Simulation summary

| Compound | Symmetry | System | Functional | Remark | Result |
|---|---|---|---|---|---|
| the gas-phase oxidative addition Mo(CH2CHCH2)Cp(CO) + SiH2Cl2 → MoH(CH2CHCH2)(SiHCl2)Cp(CO) | - | - | transition-state theory with Eckart tunneling on PW6B95-D3(BJ)//ωB97X-D3(BJ) | the same calculation in ωB97M-V missed its lab check on rates; may be far slower at low pressure | log10 of the bimolecular rate constant in cm³/(molecule·s) at 100 °C (high-pressure limit) -15.6; log10 of the bimolecular rate constant in cm³/(molecule·s) at 200 °C (high-pressure limit) -15.6; log10 of the bimolecular rate constant in cm³/(molecule·s) at 300 °C (high-pressure limit) -15.6; log10 of the bimolecular rate constant in cm³/(molecule·s) at 400 °C (high-pressure limit) -15.5 |
| the Al adatom on Al-terminated C2/m CuAl(11-1) | - | top atoms shifted to the lowest form found in the cut's own cell, cell with β = 125° | r²SCAN | this method missed its lab check on pure metals' adatoms; another, rearranged cut of this plane is lower; this form of the face wouldn't be stable in equilibrium | migration barrier along [11̄0] 0.79 eV |
| amorphous HfO₂ with 6.7 OH/nm² | - | reaction [C2H5O]* + HfCl4 → Cl* + [C2H5O]HfCl3 at a full inhibitor layer of ethanol (bound by EtOH + OH* → C2H5O* + H2O; 5.9 per nm²), less one molecule per cell,, 1.19 nm² supercell | r2SCAN+rVV10 | not checked against measurements; in the adsorbed product the ligand only bridges to the surface; one patch of a glass that a learned potential made | reaction energy with the products still adsorbed, referenced to the separated reactants -1.70 eV |
| cubic nickel | Fm3̄m | F trapped at a vacancy, FM spin configuration | r2SCAN on rescaled RPBE geometries | not checked against measurements; this functional tends to overestimate metals' moments | log10 of the vacancy concentration per host atom required to trap 50% of the F at 100 °C -34.5; log10 of the vacancy concentration per host atom required to trap 50% of the F at 400 °C -20.0; log10 of the vacancy concentration per host atom required to trap 50% of the F at 800 °C -13.3 |